DFT results

When the initial uptake of bis(ethylcyclopentadienyl)ruthenium after the inhibitor 3-hexyne (100 Pa; a layer with a one-molecule gap in each cell wherever it stays) on Co(0001) (bare) versus SiOCH, represented by methylated amorphous SiO2 with 2.8 Si–CH3 and 1.4 OH per nm² (P_prec = 10 Pa) is calculated with transition-state theory on optB88-vdW//r²SCAN+rVV10 (no better than guessing on published processes) (remark: r2SCAN+rVV10 missed its lab check on sticking probabilities; first steps on ideal surfaces, not a film's selectivity; one patch of a glass that a learned potential made; the slab may have a lower form; this approach missed its lab check on selectivity; uptake on Co(0001) is rough; uptake on SiOCH may be too high), the log10 of the uptake rate on Co(0001) over that on SiOCH (250 °C) is 9.6 and the log10 of the uptake rate on Co(0001) over that on SiOCH (350 °C) is 7.2. We ran r²SCAN+rVV10//rev-vdW-DF2 on SiHF3 adsorbed on W(110) (remark: the same calculation in rev-vdW-DF2 missed its lab check; some starts fell apart, so it may be short-lived) and found that its adsorption energy (negative if bound) is -0.33 eV and its formation energy (against HF(g), SiH4(g) and H2(g)) is -4.48 eV. When cyclo[CH2CH2CH2CHCH] adsorbed on Sc/Si-terminated ScSi(010) (axes c < a < b) is calculated with detailed balance with unit sticking on r²SCAN+rVV10//rev-vdW-DF2 (remark: the same calculation in rev-vdW-DF2 missed its lab check on binding energies; the program warned about an electronic state), the log10 of the desorption rate constant in s⁻¹ (200 °C) is 7.3, the log10 of the desorption rate constant in s⁻¹ (300 °C) is 9.0 and the log10 of the desorption rate constant in s⁻¹ (400 °C) is 10.2. We ran r²SCAN with half a core hole on an O atom (of a hydroxyl; neighbours Zn at 2.02 Å (which has 4 O), In at 2.21 Å (6 O), Zn at 2.27 Å (5 O); H at 0.990 Å; 0.99 Å from the defect) at interstitial H (charge +1; as a hydroxyl; nearest metals Zn at 2.4 Å, In at 2.5 Å, Zn at 2.6 Å, In at 2.6 Å and In at 2.7 Å) in amorphous InZnO_x (In/Zn = 1/1) (broadening width 1 eV, energies corrected to reproduce the experimental peak in ZnO) (remark: not checked against measurements; a learned potential made the glass) and found that its peak cross-section of the O K-edge absorption (1st of 3 peaks) is 0.69 Mb, its peak cross-section of the O K-edge absorption (2nd of 3 peaks) is 1.15 Mb and its peak cross-section of the O K-edge absorption (3rd of 3 peaks) is 1.24 Mb. When the reaction Rh(acac)(cod)* + O* → Rh(cyclo[CH2CH2CHCHCH2CHCHCH])(acac)* + OH* on Rh(211) (acac: acetylacetonate, cod: 1,5-cyclooctadiene) is calculated with harmonic transition-state theory on optB88-vdW//rev-vdW-DF2 (remark: the same calculation in rev-vdW-DF2 missed its lab check on barriers; further bonds break past the saddle), the log10 of the forward rate constant in s⁻¹ (200 °C, per site at unit coverages) is 0.3, the log10 of the forward rate constant in s⁻¹ (300 °C, per site at unit coverages) is 2.5, the log10 of the forward rate constant in s⁻¹ (400 °C, per site at unit coverages) is 4.1 and the log10 of the backward rate constant in s⁻¹ (300 °C, per site at unit coverages) is -11.2. We ran RPBE//rev-vdW-DF2 on *SiI4 → *SiI3 + *I on C54-TiSi2(111) (Si-terminated) (remark: the saddle is mainly another motion than the bond's breaking; the reactant is unbound in this method, so this means little) and found that its activation barrier from the adsorbed reactant is 0.22 eV. When a Zn atom (neighbours O at 1.91, 1.96, 2.00 and 2.08 Å; nearest metal Zn at 2.89 Å; 2.42 Å from the defect) at an O vacancy (charge +2; the missing O was bonded to 1 In, 1 Ga and 2 Zn; nearest metals In at 2.4 Å, Zn at 2.4 Å, Ga at 2.6 Å, Zn at 3.0 Å and Zn at 3.2 Å) in amorphous InGaZnO4 (cooled at 270 K/ps) is calculated with DFT-r2SCAN (remark: such values missed their lab check; a learned potential made the glass), the quadrupole coupling C_Q of ⁶⁷Zn is 28.7 MHz and the field-gradient asymmetry η is 0.81. When a native Zr interstitial in cubic zirconium trialuminide (space group Pm-3m, no. 221) is calculated with RPBE (remark: the same calculation in r2SCAN missed its lab check on diffusion in compounds), the migration barrier is 1.85 eV and the activation energy of diffusion, formation plus migration (stoichiometric crystal at 300 °C) is 5.00 eV. We ran r²SCAN+rVV10 on the etch step (*Ge)2SiF2 + F(g) → (*Ge)SiF3 + *Ge• (F• breaking the Si-Ge back bond, from the Si side; once the site has reacted with 1 F2; Ge in place of two of the site's Si neighbours) on Si(100)-(2×1), with one F on each dimer atom (1.18 nm² cell) (remark: this method missed its lab check on barriers; no saddle was found; semilocal DFT tends to lower or remove radicals' barriers; the path was followed in a higher electronic state) and found that its activation barrier (from the start of the path) is 0.00 eV. We ran DFT-HSE06 on Ta on Al's site in wurtzite AlN (space group P63mc) and found that its distance from the Ta atom to its nearest neighbour, N (charge +2) is 1.93 Å, its displacement of the Ta atom from the lattice site (charge +2) is 0.05 Å, its distance from the Ta atom to its nearest neighbour, N (charge +1) is 1.96 Å, its displacement of the Ta atom from the lattice site (charge +1) is 0.18 Å, its distance from the Ta atom to its nearest neighbour, N (charge 0) is 2.04 Å and its displacement of the Ta atom from the lattice site (charge 0) is 0.30 Å. When EtOH adsorbed on 4H-SiC(0001), with one OH on each top Si atom (non-dissociative adsorption, θ = 1.02 nm⁻²) is calculated with r²SCAN+rVV10 (remark: not checked against measurements; an idealized termination), the adsorption energy (negative if bound) is -0.57 eV. We ran r²SCAN ΔSCF on r²SCAN+rVV10 geometries on a C atom (in C9H24N3Zr; bonded to 3 H and N; C-N 1.44 Å; one of 2 alike) of reacted Zr(NEtMe)4 (split into C9H24N3Zr (on O and Si) and C3H8N (on Si)) on amorphous SiO2 after drying, with 1.4 free OH/nm² and exposed, strained Si centers (coverage = 0.69/nm2) (remark: not checked against measurements; one small patch, and a learned potential made the glass; the surface is metastable, as it has a lower form; other products may be lower) and found that its core-level C 1s binding-energy shift (relative to C bonded to 3 H and N in gaseous Zr(NEtMe)4) is 0.16 eV, its initial-state part of the C 1s shift (relative to C bonded to 3 H and N in gaseous Zr(NEtMe)4) is 0.65 eV and its final-state (screening) part of the C 1s shift (relative to C bonded to 3 H and N in gaseous Zr(NEtMe)4) is -0.49 eV.